Simulation summary

According to DFT (PBEsol), RbScCdBr6 in P312 (remark: doubtful) has a hole conductivity effective mass (directional harmonic mean) of 3.080 m_e.
According to r2SCAN meta-GGA, BaCaSn2O6 in Imm2 has a calculated lowest direct band-gap energy E_dir of 2.492 eV.